Calculated properties

According to PET-MAD-S 1.6 (machine-learned potential), Y$_4$ScS$_4$ [I4/m, No. 87] has a compression modulus of 77 GPa.

According to DFT-PBEsol, Fe2Pd8Sb [C2/m] has a net magnetic moment μ of 0.70 Bohr magnetons per atom.

According to r2SCAN+SOC, a neutral Y vacancy (site 2 of 2) in CaY3Si8 [P-4m2] (48-atom cell, from the pure elements) (remark: doubtful: it includes the strain energy of another functional's geometry) has a formation energy of 3.14 eV.

At the EAM (force field) level, FeNi$_5$ [P4/mmm, No. 123] shows a G$_H$ of 109.4 GPa, a VRH-averaged elastic modulus E of 281.2 GPa, an elastic stiffness constant C$_{11}$ of 376.1 GPa, an elastic stiffness constant C$_{12}$ of 79.45 GPa, an elastic stiffness constant C$_{13}$ of 189.4 GPa and an elastic stiffness constant C$_{33}$ of 300.8 GPa.

According to DFT-r2SCAN, Sc$_3$CoIn [P6$_3$/mmc, No. 194] has a D(E) averaged from about 0.2 eV below to about 0.2 eV above E$_F$ of 0.883 states/eV per atom.

According to DFT-PBEsol, Cu$_2$InSn [Pmmn, No. 59] has a D(E) averaged from about 0.2 eV below to about 0.2 eV above E$_F$ of 0.341 states/eV per atom, a G$_H$ of 34.20 GPa, a VRH-averaged elastic modulus E of 91.23 GPa, a ν$_{VRH}$ of 0.334, a longitudinal sound speed in the polycrystalline material of 4.077 km/s and a polycrystalline transverse sound velocity of 2.036 km/s.

At the DFT-PBEsol level, Sb substituting for Se in Cu2InSeS2 [Cc] (1 in 6) shows a D(E) averaged from about 0.4 eV below to about 0.4 eV above E$_F$ of 0.422 states/eV per atom.

At the DFT-PBEsol level, a neutral Tl vacancy in KTlCl2 [R-3m] (28-atom cell, from the pure elements) shows a formation energy of 2.37 eV.

According to PET-MAD-S 1.6 (machine-learned potential), AgInSeTe [Cc, No. 9] has a lowest zone-centre optic mode frequency (negative when imaginary) of 26.38 cm⁻¹.

At the DFT-PBEsol level, a Mo-for-Sc substitution (MoSc) in NiAs-type ScTe (1-in-24 replacement) shows an energy of substitution of 3.36 eV.

At the DFT-PBEsol level, Ta$_2$Mo (110) [I4/mmm, No. 139] (4.5 Å slab) shows a theoretical band gap E$_g$ of 0.00 eV.

At the DFT-PBEsol level, Ba$_3$WO$_6$ [R-3, No. 148] shows an average ε$_∞$ of 4.191, a polarization-averaged long-wavelength refractive index of 2.047 and a birefringence n$_∥$ − n$_⊥$ relative to the optic axis of -0.050.

According to DFT-r2SCAN, a neutral Si-site vacancy (VSi) in SrCaZn$_2$Si$_2$ [P-3m1, No. 164] (cell size N$_{atoms}$ = 24) has a mean outward NN displacement Δr around the defect of 0.085 Å and a largest displacement of a host atom of 0.086 Å.

According to DFT-PBEsol, hexagonal ZrO (10-10) (12.1 Å slab) has a theoretical band gap E$_g$ of 0.00 eV.

At the DFT-HSE06 level, Ni$_2$Cu$_3$AlIn$_4$ [Cm, No. 8] (remark: doubtful: it includes the strain energy of another functional's geometry) shows a formation enthalpy of -0.18 eV/atom.

At the DFT-HSE06 level, the (001) surface of YNiAu [P21/c] (6.8 Å film) shows a D(E) averaged from about 0.2 eV below to about 0.2 eV above E$_F$ of 0.441 states/eV per atom.